Calculated properties

CuSeF (C2/m, No. 12) / rVV10 (remark: without LO-TO splitting) / highest Γ-point phonon frequency: 410 1/cm
Al7N5As2 (R3m, No. 160) / MACE-MPA-0 (machine-learned potential) / G_VRH: 26.20 GPa / Hill-averaged Young's modulus: 71.74 GPa / elastic stiffness c11: 187.4 GPa / elastic stiffness c12: 71.96 GPa / elastic stiffness c13: 42.61 GPa / elastic stiffness c33: 146.1 GPa
Sr2TiBiSe6 (R-3) / GGA-PBEsol / N(E) within ~0.2 eV of E_F: 0.548 states/eV per atom
LaHgGa2Al4 (P4/mmm, No. 123) / GGA-PBEsol / bulk modulus K: 76 GPa
Mg2Pb2P3As (C2, No. 5) / PBEsol+D3 (remark: doubtful: it includes the strain energy of another functional's geometry) / ΔH_f: -0.12 eV per atom
Nb3V3Fe2 (Fmmm, No. 69), Fmmm atomic arrangement with 50% mixed pairs / r²SCAN / N(E) within ~0.2 eV of E_F: 0.644 states/eV per atom / energy measured from that of the Fmmm ordering with an unlike-pair fraction of 75%: -24.92 meV atom⁻¹
Hf2V3Rh (R-3m) / r²SCAN / N(E) within ~0.2 eV of E_F: 0.547 states/eV per atom
PtNi7Si8 (Cm) / revTPSS (remark: doubtful: it includes the strain energy of another functional's geometry) / ΔH_f: -0.59 eV per atom